DFT results

1. Zn2SnO4 (P4122) with Mo on 6.25% of the Sn sites (7.7×10²⁰ cm⁻³), periodic array of neutral dopants, at the undoped r2SCAN lattice, no spin-orbit coupling: LAK on r2SCAN geometries (remark: not checked against measurements) band center of the majority-spin Mo d impurity band in the conduction band relative to E_VBM 2.77 eV, onset of the majority-spin Mo d-derived states in the conduction band above the VBM 2.74 eV, top of the majority-spin Mo d level in the conduction band above the valence band edge 2.78 eV, fractional occupation of the majority-spin Mo d level in the CB 0.0 %, localisation on the Mo atom of the majority-spin Mo d band in the conduction band 76 %
2. α-Ga2O3 (R-3c) doped with Mo on 1.56% of the Ga sites (6.5×10²⁰ cm⁻³), periodically doped with neutral impurities, r2SCAN cell parameters from before doping, excluding SOC: r²SCAN (remark: not checked against measurements) band center of the majority-spin Mo d impurity band in the conduction band relative to E_VBM 6.78 eV, onset of the majority-spin Mo d-derived states in the conduction band above the VBM 6.73 eV, top of the majority-spin Mo d level in the conduction band above the valence band edge 6.90 eV, fractional occupation of the majority-spin Mo d level in the CB 0.0 %, localisation on the Mo atom of the majority-spin Mo d band in the conduction band 30 %